Calculated properties

Compound  Case  Functional  Remark  Surface energy (mean of both faces, relative to the crystal and free HF and H2O at 0 K) [J/m2]  Energy relative to the bulk monoclinic (P21/c) phase and free HF and H2O at 0 K [meV per cation]  Energy of the crystal that it was cut from relative to the bulk monoclinic (P21/c) phase [meV per cation]  Vacuum level at the polarization's positive face minus that at its negative face [eV]
substrate-free Hf0.5Zr0.5O2 film with a thickness of 6 cation layers, cut parallel to the (001) plane of the polar Pca21 crystal  polar axis c, Hf and Zr in alternate planes, with 1 × (F⁻ added on the positive face and O replaced by F on the negative face) per 26 Å² cell  r2SCAN on r2SCAN+rVV10 geometries  not checked against measurements  1.06  346.3  55.3  -0.94